Calculated properties

Calculations on a substitutional zinc impurity at the platinum site in YPtPdIn (F-43m, No. 216) (1 out of 8) with DFT (r2SCAN) yield a lattice parameter a of 6.758 Å, a mean distance between the dopant and its 8 nearest neighbours of 2.947 Å and a relative change in volume per atom of 0.218 %.

Calculations on PdTeO3 (P21/m, No. 11) with optB88-vdW yield a calculated largest eigenvalue gap in the neighborhood of the Fermi level of 0.471 eV and a calculated highest occupied to lowest unoccupied eigenvalue gap of 0.471 eV.

Calculations on Ti2PdSi2 (P4/mbm, No. 127) with optB86b-vdW yield a density of states N(E) averaged over approximately EF ± 0.2 eV of 0.541 states/eV per atom.

Calculations on a substitutional bismuth impurity at the copper site in Ba2CuO3 (Immm, No. 71) (x_Bi = 20%) with hybrid DFT (HSE06) (remark: doubtful: the cells may differ in a second way, such as a distortion that only some of them made, so their differences needn't come from the stated change) yield a density of states N(E) averaged over approximately EF ± 0.4 eV of 0.121 states/eV per atom.